Computed values

1. HZO, atomically thin sheet, +2% uniaxial strain in its plane, at right angles to a shortest lattice vector, other dimensions held: GGA-PBEsol softest optical mode frequency at q = 0 (negative if unstable) 75.47 cm^-1
2. cubic BSc3Sn (Pm-3m, no. 221), +2% uniaxial strain along [111], other dimensions held: GGA-PBE softest optical mode frequency at q = 0 (negative if unstable) 112.8 cm^-1
3. cubic CaPt (P213, no. 198): PET-MAD-S 1.6 (machine-learned potential) softest optical mode frequency at q = 0 (negative if unstable) -25.99 cm^-1
4. hexagonal NiO6Sc2Sn (P-6m2, no. 187): CHGNet 0.3.0 (machine-learned potential) softest optical mode frequency at q = 0 (negative if unstable) 66.37 cm^-1